compound; system; theory; remark; lowest of the three principal elastic dipole components, charge -3, Fermi level pinned to the VBM (positive = lattice dilation) [eV]; intermediate principal double-force moment of the defect (elastic dipole, positive = expansive), charge -3, Fermi level at the top of the valence band [eV]; largest principal elastic dipole component, q = -3, Fermi level referenced to and set at the VBM (positive sign for lattice dilation) [eV]
monoclinic HfO2; magnesium substituting for hafnium next to indium substituting for hafnium, lowest-energy structure taken separately for each charge; r2SCAN meta-GGA; "the pair may not be bound; not checked against measurements"; 1.7; 5.1; 17.1